Crystal  System  Theory  Remark  Electric quadrupole interaction constant C_Q(⁶⁷Zn) [MHz]
amorphous In-Zn oxide (In:Zn = 1:5)  Zn atom (bonded to 4 O and 1 H; to 4 O without the defect; 2.11 Å from the defect) at interstitial H (charge -1; as H on metal; nearest metals Zn at 1.7 Å, Zn at 1.7 Å, Zn at 2.1 Å, Zn at 2.6 Å and In at 3.1 Å)  HSE06 on r2SCAN geometries  such values missed their lab check; a learned potential made the glass; usually not the lowest form at this charge  22.4